[DFT-r2SCAN] Ga DB (N_3 back-bonds) with added F near the Si3N4/GaN(1-100) interface, distance from interface 1 into the GaN: 0.6 Å (remark: one site in one model; the site was built around H, so may be tight; a lower structure may be missing; the passivant also bonds to other atoms; not checked against measurements): binding energy (positive if bound) relative to interstitial F 5.6 Å into the GaN (Fermi level at mid-gap of GaN) = 3.04 eV, binding energy (positive if bound) relative to interstitial F 5.6 Å into the GaN (Fermi level at the CBM of GaN) = 3.04 eV